Calculated properties

Q: What does MS0 give for monoclinic TaNbV₃ in Cm?
A: The average volume per atom is 15 Å3/atom.

Task: estimate the vdW-DF3-opt2 result for monoclinic LiHTe in P2₁/m.
Answer: average volume per atom 20 Å3/atom